Calculated properties

| Formula | System | Method | Remark | log10 of an upper bound on the high-pressure rate constant in s⁻¹ at 200 °C | log10 of an upper bound on the high-pressure rate constant in s⁻¹ at 300 °C | log10 of an upper bound on the high-pressure rate constant in s⁻¹ at 400 °C |
|---|---|---|---|---|---|---|
| gas-phase reaction Ga(guan) → Ga + guan | guan: N,N'-diisopropyl-2-dimethylamidoguanidinato | a collision-limit estimate on CCSD(T)//PBE0-D3(BJ) | not checked against measurements; the program warned about an electronic state | -25.3 | -17.9 | -12.7 |
| gas-phase reaction Rh(iPr-amd)(C2H4)2 → Rh(iPr-amd)(C2H4) + C2H4 | iPr-amd: N,N'-diisopropylacetamidinato | a collision-limit estimate on r2SCAN-D4//PBE0-D3(BJ) | not checked against measurements | 1.5 | 4.6 | 6.7 |